Computed values

According to rev-vdW-DF2//r2SCAN+rVV10, the reaction [C2H2N3]H* + Hf(NMe2)4 → [C2H2N3]Hf(NMe2)3* + HNMe2 (Hf(NMe2)4 = tetrakis(dimethylamido)hafnium) at a full inhibitor layer of 1,2,4-triazole (bound by triazole → C2H3N3*; 3.8 per nm²), less one molecule per cell, on clean (0001) surface of ruthenium (supercell area of 1.57 nm²) (remark: not checked against measurements; the top may be a constrained point on the way into the layer) has an apparent activation energy relative to the separated reactants of -0.60 eV. At the vdW-DF2 level, adsorbed SiCl4 on clean Pnma NiSi(010), with b the shortest cell edge (coverage 0.89 per nm², reacted: split into SiCl3 (on Ni and Si) and Cl (on Si), 1 Si-Cl bond opened) (remark: not checked against measurements; the thin slab distorts; the surface is metastable, as it has a lower form; other products may be lower) shows an adsorption energy of the reacted state relative to the gas-phase molecule (negative if exothermic) of -1.42 eV.